First-principles data

tetragonal B₂CuRh₅Sc₂ (P4/mbm, #127) by r2SCAN meta-GGA => atomic volume 12.9 Å3/atom
rhombohedral LuO₃Sb (R3̄, #148) by DFT (PBE) => atomic volume 20.9 Å3/atom
Sr2GdBiO6 (P21/c) by r2SCAN meta-GGA => atomic volume 15.1 Å3/atom
schafarzikite-type MnO₄Sb₂ by r2SCAN meta-GGA => atomic volume 16.3 Å3/atom